Simulation summary

Within MACE-MPA-0 (machine-learned potential), the (100) surface of HfTiN (Cmmm) (3.5 Å film) is found to have a surface energy γ of 1.91 J/m2.
A 2D sheet of Sb₂SeTe₂ (R3m, rhombohedral) (N = 2 layers) was studied in rev-vdW-DF2, where its cleavage energy E_cl equals 0.41 J/m2.
the CGeSi₂ (112̄0) surface (P3m1, trigonal) (slab thickness = 6.8 Å) was studied in LDA (remark: doubtful: it includes the strain energy of another functional's geometry), where its surface energy γ equals 0.55 J/m2.
Within PBEsol, the C₂NbSi (112̄0) surface (R3m, rhombohedral) (slab thickness = 9.6 Å) is found to have an average distance from each atom to its closest neighbor of 1.907 Å, a film thickness (nucleus to nucleus) of 8.126 Å and a shortest interatomic contact of 1.811 Å.
Within PET-OMAD-S (machine-learned potential), a neutral Ge vacancy (3-fold site) in Ge2Si3C3Sn2 (Cm) (30-atom cell, from the pure elements) is found to have a formation energy E_f of 0.95 eV.
GeCSi6 (Cm) was studied in PBEsol, where its average volume per atom equals 17.6 A^3/atom.
Within r2SCAN, a (100)-oriented slab of Al₃Li (ca. 10 Å thick, outermost aluminum exchanged for lead) is found to have a density of states N(E) averaged over approximately E_F ± 0.2 eV of 0.368 states/eV per atom.
CuAl2-type NiTa₂ (I4/mcm, tetragonal) was studied in PBEsol, where its density of states N(E) averaged over approximately E_F ± 0.4 eV equals 0.911 states/eV per atom.
ordered Al₀.₇₅Ga₀.₂₅Sb (P4̄3m, cubic) was studied in PBEsol, where its cell parameter a equals 6.155 Å.
the zincblende zinc(II) selenide (110) surface (slab thickness = 12.0 Å) was studied in PBEsol, where its surface energy γ equals 0.41 J/m2. As measured, it has a surface energy of 0.6 J/m² ((110) face, fracture energy, fracture experiments).
Within PBEsol, Ga_Ge (site 2 of 2) in ordered Ge₀.₁₂₅Si₀.₈₇₅ (Pm, monoclinic) (1/4 substitution) (remark: doubtful) is found to have an average bond length at the dopant site (4 nearest neighbors) of 2.391 Å.
cubic gallium(III) antimonide was studied in PBEsol, where its ω_max(Γ) of the simulation cell equals 219.6 1/cm.
Within PBE, a (010)-oriented slab of NiPtSi₂ (thickness t ≈ 12 Å (ordered-cell indices), Co substitution at the outermost Pt sites) is found to have a density of states N(E) averaged over approximately E_F ± 0.2 eV of 0.468 states/eV per atom.
Within PW91, the P₂Pb₂S₇ (001) surface (C2, monoclinic) (slab thickness = 7.3 Å) (remark: doubtful: it includes the strain energy of another functional's geometry) is found to have a surface energy γ of 0.12 J/m2.
Within PBE, Ta2Nb3Mo (P-3m1) (remark: doubtful: it includes the strain energy of another functional's geometry) is found to have a mixing energy relative to TaNb and NbMo in the Pm3̄m structure of 4.033 meV/atom.
C_N in hexagonal indium(III) nitride (12.5% C substitution) was studied in PBE (remark: doubtful), where its net magnetic moment of the simulation cell (spin only) equals 0.274 Bohr magnetons and its maximum spin magnetic moment on a single atom equals 0.065 Bohr magnetons.